First-principles data

## bcc Mo Σ3 (112)[1$\bar{1}$0] coherent twin boundary with Ni at the boundary, replacing Mo, 8.22 solute atoms per nm²
LAK + Landauer transport results
remark: the same calculation in r2SCAN missed its lab check on pure metals' clean boundaries; may not be converged
impurity-induced excess boundary resistance (resistance × area): 0.168 fΩ m²
AR: 0.844 fΩ m²
R̄: 49.3 %
G/A (Landauer): 0.5844 ×10¹⁵ S/m²

## C at the asymmetric 35.4° grain boundary (1 -4 1)/(-11 -4 5) (Σ27) in fcc Cu, energetically lowest configuration sampled, 9.83 solute atoms per square nanometre
r2SCAN + Landauer transport results
remark: this method missed its lab check on pure metals' clean boundaries; the solute changed the boundary's structure; a lower structure may exist
impurity-induced excess boundary resistance (resistance × area): 0.509 fΩ m²
AR: 0.676 fΩ m²
R̄: 43.3 %
G/A (Landauer): 0.6407 ×10¹⁵ S/m²